Calculated properties

Task: estimate the DFT-r2SCAN result for Al0.75Sc0.25N (wurtzite), Y content 12.5% of cation sites (no applied stress, one SQS realization with cell contents Al30Sc12Y6N48).
Answer: stiffened longitudinal acoustic velocity along c 8.34 km/s

Task: estimate the ωB97M-V/SMD//B3LYP-D4 result for the Si(OH)3-NHSiH3 + H3PO4 reaction in water (Si–N bond breaking, silicon nitride cluster model) (explicit solvation by 3 further H2O, 1 mol dm⁻³ etchant, by an associative mechanism) (remark: this method missed its lab check; ωB97M-V's Si-N barriers are far below those from measured etch rates).
Answer: gas-phase electronic energy term in the Gibbs free energy barrier ΔG‡ at 25 °C -66.8 kJ/mol, implicit-solvent correction to the activation free energy at 25 °C 30.3 kJ/mol, zero-point energy contribution to the Gibbs free energy of activation at 25 °C 17.4 kJ/mol, ΔH_therm contribution to ΔG‡(25 °C) -6.5 kJ/mol and −TΔS contribution to ΔG‡ at 25 °C 68.2 kJ/mol

Task: estimate the PBEsol on rescaled r2SCAN geometries result for Br trapped at a vacancy of Ni in NiAl in Pm-3m (remark: not checked against measurements; the small cell strains the interstitial, raising its energy).
Answer: log10 of the vacancy concentration per host atom required to trap 50% of the Br at 100 °C -51.8, log10 of the vacancy concentration per host atom required to trap 50% of the Br at 400 °C -28.7 and log10 of the vacancy concentration per host atom required to trap 50% of the Br at 800 °C -18.0

Task: estimate the CCSD(T)//ωB97X-D3(BJ) result for dissociative electron attachment to gas-phase SO(OH)2 yielding O⁻ and S(OH)2 (parent molecule: sulfurous acid) (remark: not checked against measurements).
Answer: thermochemical threshold at 0 K 3.50 eV